hybrid DFT (HSE06) gives AgAlTiSe4 in I-4 a calculated band gap of 2.0 eV. MACE-MPA-0 (machine-learned potential) gives Mg2GeSn3O6 in Cm (remark: doubtful: it relaxed to a cell whose proportions differ from the given one's by over 8%) a bulk modulus B of 58 GPa. DFT (r2SCAN) predicts that Cd4Zn4Se7Te in P3m1 has a calculated band gap of 0.3 eV. EAM (force field) gives Ti3Co4 in I4/mmm an atomic volume of 14 Å3/atom. DFT (PBEsol) gives YGeTaO6 in P42nm an atomic volume of 12 Å3/atom. hybrid DFT (HSE06) gives NbV3 in P4/nmm (remark: without LO-TO splitting) a top zone-centre optical mode of 285 cm⁻¹. DFT-LDA predicts that In3Al3Sb4As2 in P3m1 has a calculated band gap of 0.0 eV. AM05 gives Au4Zn2Al in I4/mmm ((001)-plane biaxial strain: +2.4%) (remark: doubtful: it relaxed to a cell whose proportions differ from the given one's by over 8%) a near-Fermi-level density of states (DOS, window half-width ≈ 0.2 eV) of 0.308 states/eV per atom, a strain energy per atom of 5.723 meV per atom and an average in-plane stress (tensile positive) of 2.333 GPa. mBEEF predicts that lead cyanamide in P63/mmc has a calculated band gap of 0.9 eV. SCAN+rVV10 gives Cd8SeTe7 in Pmm2 a conduction-band effective mass of 0.07 m₀. MACE-MPA-0+D3(BJ) (machine-learned potential) predicts that NaSrSbCl6 in P312 (fixed NaCaSbCl6 cell) has a bulk modulus B of 27 GPa. hybrid DFT (HSE06) predicts that SnTaMoS6 in P3m1 (at a pressure of 3 GPa) has a near-Fermi-level density of states (DOS, window half-width ≈ 0.2 eV) of 0.207 states/eV per atom. EV93 gives C16H11IO in P1 (at a pressure of 1 GPa) (remark: doubtful) a conduction-band effective mass of 3.08 m₀. AM05 predicts that MoPtPdCu in F-43m (remark: doubtful: it includes the strain energy of another functional's geometry) has a formation energy from the elements of 0.1 eV per atom. DFT (r2SCAN) predicts that Sc3PbB in Pm-3m has a formation energy from the elements of -0.6 eV per atom. DFT (PBEsol) predicts that Ni2CuAl4 in C2/m has a near-Fermi-level density of states (DOS, window half-width ≈ 0.2 eV) of 0.341 states/eV per atom, a polycrystalline shear modulus in the Voigt-Reuss-Hill approximation of 52.65 GPa, an E_VRH of 137.4 GPa, a Voigt-Reuss-Hill Poisson ratio ν_VRH of 0.305, a longitudinal wave velocity of the polycrystalline aggregate of 6.072 km/s and a S-wave velocity of the polycrystalline material of 3.217 km/s. DFT (r2SCAN) gives Na6H2ClF3 in Cm a calculated minimum direct band gap of 4.421 eV. DFT (PBEsol) predicts that Cs2RbAsF6 in Fm-3m (-2.4% biaxial strain in the (110) plane) has an atomic volume of 20 Å3/atom. DFT (PBEsol) gives Cr2Au5Si in Pbam (remark: not the ground state) a magnetization M of 0.9 μ_B/atom. DFT (r2SCAN) predicts that Ga5As2Sb3 in R3m ((0001) in-plane biaxial strain of +1.5%, no out-of-plane cell relaxation) has a near-Fermi-level density of states (DOS, window half-width ≈ 0.2 eV) of 0.028 states/eV per atom, a strain energy per atom of 4.963 meV per atom and an average in-plane stress (tensile positive) of 2.043 GPa. PET-OMat-S (machine-learned potential) predicts that BaPd5 in F-43m has a formation energy from the elements of -0.2 eV per atom. rev-vdW-DF2 gives CdSnS in Cmcm (at a pressure of 1 GPa) an atomic volume of 24 Å3/atom. LDA (VWN) gives Fe2AgIn3 in P4/mmm a near-Fermi-level density of states (DOS, window half-width ≈ 0.2 eV) of 1.020 states/eV per atom, a spin polarization around the Fermi energy of -64.26 % and a largest on-site spin moment of 1.984 μ_B. hybrid DFT (HSE06) predicts that Nb3GaC2 in P63/mmc has a lowest zone-centre optic mode frequency (negative when imaginary) of 64.12 cm⁻¹. DFT-LDA gives Mg3MnO4 in Pmmm an atomic volume of 9 Å3/atom. GLLB-SC predicts that B8P6SbAs in Amm2 (under uniaxial strain of -1.2% in the [001] direction) has a conduction-band effective mass of 0.30 m₀. PET-MAD-S 1.6+D3(BJ) (machine-learned potential) predicts that LiCdBr3 in C2/m has an atomic volume of 29 Å3/atom. MEAM (force field) predicts that Co6Al in R-3 has an atomic volume of 12 Å3/atom. PET-OMat-S (machine-learned potential) gives KHg4Bi3 in P4/mmm ((001)-plane biaxial strain: -3%) a strain energy per atom of 4.750 meV per atom and an average in-plane stress (tensile positive) of -0.618 GPa. DFT (PBEsol) gives TaWCo6 in Pmm2 (+1% biaxial strain in the (001) plane) a near-Fermi-level density of states (DOS, window half-width ≈ 0.2 eV) of 0.931 states/eV per atom, a spin polarization around the Fermi energy of -2.34 %, a largest on-site spin moment of 0.668 μ_B, a strain energy per atom of 3.316 meV per atom and an average in-plane stress (tensile positive) of 4.718 GPa. SevenNet-0 (machine-learned potential) gives InSb2Al2P5 in C2221 (remark: without LO-TO splitting) a top zone-centre optical mode of 371 cm⁻¹. DFT-LDA gives Fe5Ru4Si3 in Imm2 a magnetization M of 1.0 μ_B/atom.